DFT results

## F interstitial solute at the (101) TB in MnP-type NiSi, one solute atom per 1.01 nm²
GGA-PBEsol results
remark: not checked against measurements
segregation energy of the most favorable segregation site, with respect to an interstitial site in bulk NiSi (negative for binding): -1.98 eV